First-principles data

crystal; space group; system; method; result
GeBi₄Te₇; #164; -2.4% axial strain in the [112̄0] direction; GFN1-xTB (tight binding); "strain energy E_s 1.931 meV atom⁻¹; σ (uniaxial, tension positive) -0.902 GPa"
MgZnO₂; #65; +1.5% biaxial strain parallel to (001), zero out-of-plane strain; PET-OMAD-S (machine-learned potential); "strain energy E_s 3.879 meV atom⁻¹; average in-plane stress (σ_xx + σ_yy)/2 (tensile > 0) 3.275 GPa"